Computed values

When AlMe2Cl adsorbed on bare monoclinic ZrO2(-111) (undissociated, 0.75 molecules/nm²) is calculated with r2SCAN+rVV10, the shortest bond from adsorbate C to surface Zr is 2.85 Å, the shortest bond from adsorbate Cl to surface Zr is 2.72 Å, the shortest bond from adsorbate Al to surface O is 1.76 Å, the maximum adsorption-induced Al–Cl bond length change is 0.184 Å, the maximum adsorption-induced Al–C bond length change is 0.073 Å and the maximum adsorption-induced C–H bond length change is 0.010 Å.